{"compound": "ZnEt2 adsorbed on amorphous HfO2 with 6.7 OH per nm²", "system": "coverage 0.84 per nm², intact", "method": "r2SCAN+rVV10", "remark": "one small patch, and a learned potential made the glass", "surface deformation energy [eV]": 0.23, "adsorbate deformation energy [eV]": 0.16, "ΔE_int of the deformed adsorbate and slab [eV]": -1.46, "nonlocal correlation contribution to the adsorption energy (dispersion) [eV]": -0.56}
{"compound": "mono-F-terminated Si(111), one F per top-layer Si", "system": "etch step (*Si)2SiF2 + F2(g) → (*Si)SiF3 + *SiF (F2 breaking the Si-Si back bond; once the site has reacted with 1 F2), cell area 1.15 nm²", "method": "ωB97M-V//r2SCAN+rVV10", "remark": "not checked against measurements; a ligand bridges two atoms, which the equation doesn't show; an adsorbed atom starts beneath the surface; other bonds change too", "ΔE_rxn (separated reactants → product) [eV]": -6.48}